MoNbGe2Si2 [Pm], (001) in-plane biaxial strain of +1.5%, no out-of-plane cell relaxation by DFT-PBE => electronic DOS in a window of about ±0.4 eV centered on the Fermi energy 0.360 states/eV per atom, energy relative to the unstrained structure 7.827 meV atom⁻¹, half-trace of the in-plane stress tensor (compression negative) 5.156 GPa